Q: What does DFT (r2SCAN) give for a NiO$_{4}$Sr$_{2}$(100) slab (space group Fd-3m, cubic) (half a layer of Sr termination above 2 O)?
A: The sphere-integrated magnetisation of the outermost oxygen atoms is 0.55 μ_B and the sphere-integrated magnetisation of the outermost nickel atoms is 1.98 μ_B.

Task: estimate the r²SCAN+U result for a delafossite silver iron oxide(01-12) slab (space group R-3m, rhombohedral) (O termination above AgFe).
Answer: sphere-integrated magnetisation of the outermost iron atoms 3.84 μ_B